Relaxed structures from a DFT study of the reaction Si3H8* → SiH3SiH2SiH2* + H* on Si-terminated tetragonal MoSi2(112) precovered with 9.7 CO per nm²

They can include metastable forms and reference structures, such as a clean host or a free molecule. Learned potentials proposed many of the starting structures, and made any amorphous part.

A slab (C12Mo24O12Si60), relaxed in rev-vdW-DF2 with the first 48 atoms held:
108
Lattice="12.8556 0 0 -3.222 9.6417 0 0 0 30" pbc="T T F"
Si 3.178 3.18 6
Si 9.606 3.18 6
Si -0.039 6.394 6
Si 6.389 6.394 6
Si 3.172 9.608 6
Si 9.6 9.608 6
Si 5.609 2.397 6.673
Si 12.036 2.397 6.673
Si 2.392 5.611 6.673
Si 8.82 5.611 6.673
Si -0.825 8.825 6.673
Si 5.603 8.825 6.673
Mo 1.581 1.583 7.321
Mo 8.009 1.583 7.321
Mo 4.793 4.797 7.321
Mo 11.22 4.797 7.321
Mo 1.576 8.011 7.321
Mo 8.004 8.011 7.321
Si 3.982 0.769 7.968
Si 10.41 0.769 7.968
Si 0.765 3.983 7.968
Si 7.193 3.983 7.968
Si 3.977 7.197 7.968
Si 10.404 7.197 7.968
Si 3.196 3.199 8.641
Si 9.624 3.199 8.641
Si -0.02 6.413 8.641
Si 6.407 6.413 8.641
Si 3.191 9.627 8.641
Si 9.619 9.627 8.641
Mo 5.597 2.385 9.289
Mo 12.024 2.385 9.289
Mo 2.38 5.599 9.289
Mo 8.808 5.599 9.289
Mo -0.836 8.813 9.289
Mo 5.591 8.813 9.289
Si 1.57 1.571 9.937
Si 7.997 1.571 9.937
Si 4.781 4.785 9.937
Si 11.209 4.785 9.937
Si 1.564 7.999 9.937
Si 7.992 7.999 9.937
Si 4 0.787 10.609
Si 10.428 0.787 10.609
Si 0.784 4.001 10.609
Si 7.212 4.001 10.609
Si 3.995 7.215 10.609
Si 10.423 7.215 10.609
Mo 3.181 3.202 11.223
Mo 3.226 9.586 11.241
Mo 9.609 3.183 11.276
Mo -0.027 6.408 11.258
Mo 6.402 6.418 11.254
Mo 9.62 9.641 11.337
Si -0.835 8.832 11.846
Si 5.569 2.418 11.861
Si 12.04 2.38 11.938
Si 2.381 5.555 11.934
Si 5.589 8.825 11.884
Si 8.817 5.599 11.992
Si 1.595 8.039 12.52
Si 11.23 4.843 12.585
Si 8.063 8.04 12.617
Si 8.042 1.547 12.683
Si 1.669 1.684 12.707
Si 4.591 4.683 12.959
Mo 4.057 0.711 13.076
Mo 7.219 3.917 13.223
Mo 0.722 4.026 13.205
Mo -2.371 7.257 13.209
Mo 10.411 0.871 13.292
Mo 3.914 7.309 13.439
Si 6.416 0.166 13.769
Si 9.582 3.346 13.776
Si 6.631 6.213 13.759
Si -2.921 9.572 14.022
Si -0.265 6.2 14.219
Si -0.441 8.665 14.29
Si 5.316 2.501 14.382
Si 6.217 8.469 14.406
C 2.239 0.846 14.483
Si 2.09 5.808 14.459
Si -0.691 2.507 14.646
C 4.102 3.912 14.802
C 9.553 6.935 14.967
C 9.694 1.135 15.137
Si 2.282 3.32 15.086
C 7.545 4.017 15.207
C 3.21 7.894 15.217
C 10.841 3.645 15.427
Si 5.084 6.231 15.477
O 2.278 1.677 15.591
C -0.275 0.906 15.67
O 4.612 4.696 15.923
O 9.045 6.8 16.001
C -0.536 6.372 16.107
O 9.242 1.306 16.205
C 5.698 1.882 16.157
C 2.029 4.758 16.316
C 5.964 7.757 16.307
O 2.755 8.2 16.261
O 7.692 4.105 16.358
O 10.575 4.214 16.435
O 12.354 0.511 16.778
O 5.818 1.486 17.22
O -0.764 6.614 17.202
O 1.777 5.105 17.421
O 6.285 8.142 17.381
